Calculated properties

PBEsol run on rhombohedral SrLaNO (R3m) (remark: doubtful: it relaxed to a cell whose proportions differ from the given one's by over 8%) finished: highest zone-centre vibration of the computed cell = 461.1 cm⁻¹
PET-OMat-S (machine-learned potential) run on SiGe (Pmna) finished: highest zone-centre vibration of the computed cell = 480.0 cm⁻¹
HSE06 run on orthorhombic Sr₄NiPtCu₂P₄ (Imm2) finished: highest zone-centre vibration of the computed cell = 321.5 cm⁻¹, energy of mixing from Sr2NiCuP2 and Sr2PtCuP2 in the P-6m2 structure = -5.813 meV/atom
MACE-MPA-0 (machine-learned potential) run on hcp Fe (P63/mmc) finished: highest zone-centre vibration of the computed cell = 200.9 cm⁻¹
SevenNet-0 (machine-learned potential) run on La2AlInO6 (R-3) finished: highest zone-centre vibration of the computed cell = 668.3 cm⁻¹
rVV10 run on orthorhombic ordered Mo₀.₅W₀.₅Te₂ (Pmm2) finished: highest zone-centre vibration of the computed cell = 264.0 cm⁻¹, energy of mixing from MoTe2 and WTe2 in the P-6m2 structure = -1.393 meV/atom
SevenNet-l3i5 (machine-learned potential) run on monoclinic CrIr₃ (P2/m) (remark: not the ground state) finished: highest zone-centre vibration of the computed cell = 273.4 cm⁻¹
PBEsol run on monoclinic Ag₂GaBTe₂Se₂ (C2) finished: highest zone-centre vibration of the computed cell = 525.0 cm⁻¹, energy of mixing from Ag2GaBSe4 and Ag2GaBTe4 in the I-4 structure = 12.03 meV/atom
PBEsol run on orthorhombic SrPdH₄ (Immm) finished: highest zone-centre vibration of the computed cell = 1922 cm⁻¹
PET-OMat-S (machine-learned potential) run on cubic Co₃Si (Pm3̄m) finished: highest zone-centre vibration of the computed cell = 342.7 cm⁻¹
LDA run on orthorhombic BaO₂ (Immm) finished: highest zone-centre vibration of the computed cell = 906.3 cm⁻¹
r2SCAN run on Cs2RbKCl3F (Pm) finished: highest zone-centre vibration of the computed cell = 172.6 cm⁻¹, energy of mixing from Cs2RbKF4 and Cs2RbKCl4 in the P2/m structure = 41.31 meV/atom
MACE-MPA-0 (machine-learned potential) run on monoclinic YRh (P2₁/m) finished: highest zone-centre vibration of the computed cell = 165.8 cm⁻¹
r2SCAN run on tetragonal LaCr₂SiGeC (P4mm) (remark: doubtful: the cells may be in different spin or electronic states, so their differences needn't come from the stated change) finished: highest zone-centre vibration of the computed cell = 591.7 cm⁻¹
PET-MAD-S 1.6 (machine-learned potential) run on monoclinic Ga₂SbTe₂Se₂ (Cm) finished: highest zone-centre vibration of the computed cell = 260.4 cm⁻¹
MACE-MPA-0 (machine-learned potential) run on orthorhombic Ti₄PtCu (Cmmm) finished: highest zone-centre vibration of the computed cell = 316.6 cm⁻¹
r2SCAN run on orthorhombic Mg₃SeS₂ (Cmcm) finished: highest zone-centre vibration of the computed cell = 402.7 cm⁻¹, energy of mixing from MgSe and MgS in the P63/mmc structure = 10.13 meV/atom
r2SCAN run on monoclinic Ti₂RuSi₂ (C2/m) finished: highest zone-centre vibration of the computed cell = 507.7 cm⁻¹
r2SCAN run on monoclinic ordered InAs₀.₇₅P₀.₂₅ (Cm) finished: highest zone-centre vibration of the computed cell = 301.7 cm⁻¹, energy of mixing from InP and InAs in the P63mc structure = 4.453 meV/atom
HSE06 run on monoclinic MgFe₂O₃ (C2/m), under 1.5 GPa pressure (remark: not the ground state; doubtful) finished: highest zone-centre vibration of the computed cell = 620.7 cm⁻¹, largest spin moment on one atom = 3.565 μB
PET-OMAD-S (machine-learned potential) run on monoclinic Sr₂WO₅ (C2/c), ε_biax = +2.4% in the (001) plane, all other strains zero finished: highest zone-centre vibration of the computed cell = 907.5 cm⁻¹, energy relative to the unstrained cell = 8.142 meV/atom, mean in-plane stress, positive in tension = 3.241 GPa
HSE06 run on Zn2ZrTiN4 (P2/m) finished: highest zone-centre vibration of the computed cell = 698.1 cm⁻¹
PBEsol run on cubic BaCaScNbO₆ (F4̄3m) finished: highest zone-centre vibration of the computed cell = 836.6 cm⁻¹
BEEF-vdW run on monoclinic ordered Cd₀.₅Hg₀.₅Se₀.₂₅S₀.₂₅Te₀.₅ (Pm) finished: highest zone-centre vibration of the computed cell = 225.5 cm⁻¹, energy of mixing from CdHgSeTe and CdHgSTe in the Pm structure = 4.682 meV/atom